A surface Ga atom (bonded to 3 N, and to Ru of the adsorbate; 0.3 Å above the adsorbate-free surface's top heavy atom) beside intact adsorbed RuCp2 on clean (10-10)-oriented GaN surface (coverage = 1.01/nm2) was studied in r2SCAN+rVV10 (remark: partly dissociated, with a bond stretched by over 18%), where its shortest bond length Ga-N equals 2.01 Å, its longest bond length Ga-N equals 2.02 Å and its bond length Ga-Ru (to the adsorbate) equals 2.53 Å.